First-principles data

## trigonal Zn7MgO8 [P3m1], zinc self-interstitial (Zn_i), in the growth that favours it most
r²SCAN with HSE06 band edges results
remark: further charges may be stable
formation energy with Fermi level in mid gap: 0.74 eV

## monoclinic SrZn2As2O8 [P21/c], manganese dopant on a zinc site (MnZn), site 4e at 0.43 0.07 0.72, in the growth that favours it most
r²SCAN with HSE06 band edges results
remark: further charges may be stable
formation energy with Fermi level in mid gap: 0.45 eV

## FeSe2 [Pa-3], Se vacancy, in the growth that favours it most
r²SCAN with HSE06 band edges results
formation energy with Fermi level in mid gap: 2.14 eV

## trigonal Ag2BaS2 [P-3m1], gadolinium dopant on a silver site (GdAg), in the growth that favours it most
r²SCAN with HSE06 band edges results
remark: further charges may be stable
formation energy with Fermi level in mid gap: 2.08 eV